DFT results

ordered ZnGa0.5Al1.5O4 (space group No. 166), neutral zinc-site vacancy, relative to the pure elements, supercell of 28 atoms / DFT-PBEsol / formation enthalpy 6.50 eV
ScInGeSiO7 (space group P1) / revPBE (remark: doubtful: it includes the strain energy of another functional's geometry) / formation enthalpy -2.16 eV atom⁻¹
(100) PdPtSn8 surface (space group No. 21), d_slab = 9.6 Å / DFT-PBEsol / avg. NN distance rNN 2.686 Å / film thickness measured between the outermost atomic centers 8.888 Å / shortest interatomic distance d_min 2.647 Å
NbMoS2Se2 (space group No. 187) / r²SCAN+D3(BJ) / average DOS within approximately ±0.4 eV of the Fermi level 0.467 states/eV per atom
corundum-type indium(III) oxide, germanium replacing indium, sublattice concentration 1/16 / WC (remark: doubtful: it includes the strain energy of another functional's geometry) / energy of substitution 0.62 eV
(11-20) Mg2AsI surface (space group No. 160), d_slab = 6.7 Å / HSE06@PBE / calculated lowest direct bandgap 2.046 eV
rock-salt HfN (space group Fm-3m), (001) surface, 8.9 Å film / WC / work function Φ 1.81 eV; vs measured: HfN (Fm-3m): work function 3.7 eV
WTaO4 (space group P-421m), N substituting for O (next to 2 Ta and 1 W), 1 in 16 / DFT-PBE / average DOS within approximately ±0.4 eV of the Fermi level 0.377 states/eV per atom
Al4PAs2Sb (space group P3m1), (11-20) surface, 6.1 Å film / DFT-PBE / EA 4.49 eV
(010) PtNiSi2 surface (space group No. 26), d_slab = 17.2 Å / SevenNet-0 (machine-learned potential) / specific surface energy 1.62 J m-2
GeBrI (space group No. 156), two-dimensional crystal, 1L nanosheet / rev-vdW-DF2 (remark: doubtful) / EA 3.85 eV
TiPtS4 (space group No. 164), neutral titanium-on-sulfur antisite (next to 3 Ti), calculated in a cell of 24 atoms / DFT (LDA) / average DOS within approximately ±0.4 eV of the Fermi level 0.580 states/eV per atom